DFT results

compound & system & theory & remark & dipolar hyperfine constant T for ⁴⁷Ti (A∥ = a$_{iso}$ + 2T) [MHz] \\
\hline
4H-carborundum & Ti–S defect pair (Ti$_{Si}$–S$_{C}$), 4H polytype, charge +1, spin 1/2, on the quasi-cubic site of C and the quasi-cubic site of Si, about Cs symmetry, nucleus: Ti with 4 C at 1.97 to 2.40 Å, 1 S at 2.39 Å and 1 Si at 2.64 Å, part of the defect and with the most spin & HSE06 & transition-metal guests' couplings missed their lab check; not fully relaxed; the orbital term is left out, and may be large & 12.0 \\